Calculated properties

At the the learned potential PET-MAD (on structures that it relaxed and DFT didn't) level, orthorhombic NaGe2N3 (space group Cmc21, #36) (ion: Na, by: vacancy) shows a Na vacancy migration barrier from a machine-learned potential of 0.60 eV and a ML-potential V_Na diffusion barrier E_mig for transport in all three directions of 7.00 eV.

According to the learned potential PET-MAD (on structures that it relaxed and DFT didn't), tetragonal K2Na2Mg3H10 (space group I4/mmm, #139) (ion: Na, by: vacancy) has a Na vacancy migration barrier from a machine-learned potential of 0.28 eV.

At the the learned potential PET-MAD (on structures that it relaxed and DFT didn't) level, orthorhombic sodium fluoroberyllate (space group Fddd, #70) (ion: Na, by: vacancy) shows a Na vacancy migration barrier from a machine-learned potential of 0.20 eV and a ML-potential V_Na diffusion barrier E_mig for transport in all three directions of 0.83 eV.

At the the learned potential PET-MAD (on structures that it relaxed and DFT didn't) level, tetragonal sodium tetrathiostannate (space group P-421c, #114) (ion: Na, by: vacancy) shows a Na vacancy migration barrier from a machine-learned potential of 0.08 eV and a ML-potential V_Na diffusion barrier E_mig for transport in all three directions of 0.32 eV.